Computed values

a-InGaZnO4 model prepared by cooling at 270 K/ps, In atom (bonded to 6 O; 3.48 Å from the defect) at an O vacancy (charge 0; the missing O was bonded to 2 In and 1 Ga; nearest metals Ga at 1.6 Å, In at 1.7 Å, In at 2.5 Å, In at 3.5 Å and In at 3.5 Å) | DFT (r2SCAN) (remark: not checked against measurements; a learned potential made the glass; with the core hole its sign may differ) | In 1s binding energy shift without final-state effects, relative to the In average in the defect-free film -0.24 eV | In 1s binding energy shift without final-state effects, relative to the same atom in the absence of the defect 0.01 eV